Calculated properties

Crystal  Symmetry  Functional  Result
uranium neptunium hafnium nitride (U2NpHfN4)  P2/m  DFT-r2SCAN  volume 13.9 Å³/atom
calcium iridium antimonide (Ca2Ir2Sb)  C2/c  DFT-r2SCAN  formation energy -0.71 eV/atom